Computed values

[r2SCAN+rVV10] H/Si(001)-(2×1) surface, reaction GeCl2(g) + H* → GeHCl2* (insertion in a surface bond) at a surface Si atom, A_cell = 2.36 nm²: change in the cell's outward dipole (at the transition state, from the surface before the step) = -0.35 e Å, Hirshfeld charge of the reacting Si atom (at the transition state) = 0.07 e, Hirshfeld charge of the reacting H atom (at the transition state) = -0.08 e, Hirshfeld charge of the reacting Ge atom (at the transition state) = 0.21 e, change in the cell's outward dipole (with the products adsorbed, from the surface before the step) = -0.35 e Å